DFT results

With DFT-r2SCAN, we obtain for Hf3SnO8 (space group P-43m) a formation energy of -3.35 eV per atom.
With MACE-MPA-0 (machine-learned potential), we obtain for ScAgSe$_2$ (space group R3m, no. 160) a formation energy of -1.10 eV per atom.
With DFT-HSE06, we obtain for Ba2AuN (space group R3m) (remark: doubtful: it includes the strain energy of another functional's geometry) a formation energy of -0.53 eV per atom.
Calculations on CaHgNi$_4$ (space group F$\bar{4}$3m, no. 216) with LAK (remark: doubtful: the cells may be in different spin or electronic states, so their differences needn't come from the stated change) yield a formation energy of 0.07 eV per atom.
Calculations on HfNb$_2$Ru$_3$ (space group P4/mmm, no. 123) with PET-OMat-S (machine-learned potential) yield a formation energy of -0.36 eV per atom.
With DFT (LDA), we obtain for Mg3AgZn2 (space group P4/mmm) (remark: doubtful: it includes the strain energy of another functional's geometry) a formation energy of -0.13 eV per atom.
Calculations on ZrGa$_2$ (space group Cmcm, no. 63) with DFT-PBEsol yield a formation energy of -0.50 eV per atom.
With DFT (LDA), we obtain for CdHg$_4$Zn$_3$Te$_8$ (space group R3m, no. 160) (remark: doubtful: it includes the strain energy of another functional's geometry) a formation energy of -0.25 eV per atom.
Calculations on Ba$_3$NF$_3$ (space group Pm$\bar{3}$m, no. 221) with DFT-r2SCAN yield a formation energy of -2.82 eV per atom.
Calculations on LaFeGe (space group I4$_1$md, no. 109) with PET-OMat-S (machine-learned potential) (remark: not the ground state) yield a formation energy of -0.39 eV per atom.
Calculations on LaAsTe (space group P4/nmm, no. 129) with DFT-HSE06 yield a formation energy of -1.41 eV per atom.
With SCAN+rVV10, we obtain for AlBiO2 (space group C2/m) (remark: doubtful: it includes the strain energy of another functional's geometry) a formation energy of -2.12 eV per atom.